DFT results

PtTiF6 (R-3) | DFT-r2SCAN | net spin moment: 0.0 μB/atom
Cs2BeSiO4 (C2) | r2SCAN+rVV10 | net spin moment: 0.0 μB/atom
BaFe2GeP (I4mm) | DFT-r2SCAN | net spin moment: 0.0 μB/atom
tetragonal Sr2CoO2Cl2 (I4/mmm) | DFT-PBE | net spin moment: 0.3 μB/atom
orthorhombic WBr2Cl2 (Cmmm) | r2SCAN+U+rVV10 | net spin moment: 0.0 μB/atom
β-GaSe | DFT-PBE | net spin moment: 0.0 μB/atom
monoclinic Cl2·2H2O (P21/c) | DFT-r2SCAN | net spin moment: 0.0 μB/atom
tetragonal BaRu2B2 (I4/mmm) | DFT-r2SCAN | net spin moment: 0.0 μB/atom
orthorhombic Mn3FeSb4 (Cmce) | DFT-r2SCAN | net spin moment: 1.7 μB/atom
tetragonal SrPt2Si2 (P4/nmm) | DFT-PBE | net spin moment: 0.0 μB/atom
CsLi3Cd2Se4 (P-3m1) | DFT-r2SCAN | net spin moment: 0.0 μB/atom
tetragonal UBi2 (P4/nmm) | r2SCAN+rVV10 | net spin moment: 0.0 μB/atom